First-principles data

gas-phase ligand exchange PtH(CH3)2Cp + AlH3 → PtH2(CH3)Cp + AlH2(CH3) by ωB97X-D3(BJ) => R_Pt–C (reacting bond in reactant 1) 2.05 Å, Mayer bond order (MBO) of the reactive Pt–C bond in the first reactant 0.91, Hirshfeld partial charge on the Pt atom of the first reactant 0.42 e, d(Al–H) of the reacting bond in the second reactant 1.59 Å, Al–H Mayer bond order in the second reactant (reacting bond) 0.95, Hirshfeld (stockholder) charge of aluminum in the second reactant 0.49 e